First-principles data

fluorine at a Σ7 (321)[-111] symmetrical tilt grain boundary in face-centered cubic copper, substitutional at Cu site, 4.18 solute atoms/nm² by r²SCAN => nearest-neighbor F-Cu distance (shortest) 2.10 angstrom, Bader partial charge on the F solute -0.77 e, normal expansion relative to the clean grain boundary -0.11 angstrom
bare θ-TaN(0001), ending in Ta, surface Ta atom (bonded to 3 N, and to O and C of the adsorbate; level with the adsorbate-free surface's top heavy atom; Ta-N 2.22 to 2.26 Å, Ta-adsorbate O 2.22 Å, Ta-adsorbate C 2.25 Å) beside reacted acetic acid (split into C2H3O (on Ta), O (on Ta) and H (on Ta)), coverage 1.12 per nm² by RPBE ΔSCF on r2SCAN+rVV10 geometries (remark: its lab check passed, but had no case like this; the surface is metastable, as it has a lower form; other products may be lower) => XPS chemical shift of Ta 4f7/2 from the substrate component -0.56 eV